{"compound": "Eu2BiSb2", "space_group": "Immm", "method": "PBEsol", "lowest optical phonon at the zone centre (negative if imaginary) [cm⁻¹]": 44.46}